PBE0-D3(BJ)//ωB97X-D3(BJ) gives the gas-phase dissociative ionization e⁻ + GaMe(O2CH) → Ga(O2CH)⁺ + CH3 + 2 e⁻ (remark: not checked against measurements) a thermochemical threshold at 0 K of 10.31 eV.